{"compound": "FeNiSi4", "space_group": "P4/mmm", "system": "species: H2S", "method": "r²SCAN", "energy liberated on incorporation of H2S [eV per molecule]": 0.84, "first-step H2S uptake by mass [%]": 22.5}